Computed values

crystal  space group  method  result
Pt2CuSn  P4/mmm  r²SCAN  field gradient Vzz (Cu) -4.83 ×10²¹ V/m²; field gradient's asymmetry (Cu) 0.00; quadrupole coupling size (Cu) 25.7 MHz; highest NQR line (Cu) 12.8 MHz; field gradient Vzz (Sn) -5.43 ×10²¹ V/m²; field gradient's asymmetry (Sn) 0.00
GaCl3  C2/m  r2SCAN+rVV10 shifted to the HSE06 gap  refractive index at long wavelengths 1.70; electronic permittivity 2.88; refractive index at 589 nm 1.72; birefringence at long wavelengths 0.074; birefringence at 589 nm 0.079; Abbe number 40